- monoclinic MnSrNaBr5 (space group C2/c): r2SCAN+U+rVV10 hole mass (at 5° from [101]) 2.0 m_e, hole mass (along [10−1]) 11 m_e, hole mass (along b) 11 m_e
- tetragonal Sn2PtPdBa (space group I-4m2): DFT (r2SCAN) permittivity at 633 nm (ε1) -3.6, permittivity at 633 nm (ε2) 8.9